DFT results

1. Bi2Li2Th (P-3m1, No. 164): r2SCAN+rVV10 direction-averaged hole mass mh (harmonic mean) 0.281 mₑ
2. Cu5PtTaTi (Pmm2, No. 25), biaxially strained by -1.2% in the (001) plane: PET-MAD-S 1.6 (machine-learned potential) cell volume per atom 13.4 A^3/atom
3. CoRuV6 (Pm-3, No. 200): RPA@r2SCAN ΔEf -0.21 eV atom⁻¹
4. CuF3Tl (Pm-3m, No. 221): r2SCAN calculated density 7.891 g/cm3, ⟨dNN⟩ 2.214 Å, a 4.089 Å, mean bond length between the Cu site and its 6 nearest neighbours 2.045 Å
5. InLaSr2Te4 (P2/m, No. 10): B1WC calculated electronic band gap 0.73 eV
6. Zr3Ru3Si2Ge (P-62c): r2SCAN cell volume per atom 16.1 A^3/atom
7. CNi2P2Sr2 (C2/m, No. 12): MACE-MPA-0 (machine-learned potential) ΔEf -0.50 eV atom⁻¹
8. F6MgV (Fm-3m, No. 225): LDA+U D(E) averaged from about 0.2 eV below to about 0.2 eV above EF 0.857 states/eV per atom, spin polarization near the Fermi level 100 %, maximum local spin moment 1.079 Bohr magnetons